monoclinic HfO2 in P21/c, Nb on Hf's site next to interstitial N, charge +1, spin 1/2, about C1 symmetry, nucleus: O with 1 Nb at 1.98 Å and 2 Hf at 2.10 to 2.14 Å, 2.9 Å from the atom with the most spin by DFT-HSE06 (remark: this charge is never the stable one; the sign means little, as η is near 1) → quadrupole coupling eQVzz/h of ¹⁷O -2.33 MHz, field-gradient asymmetry η 0.93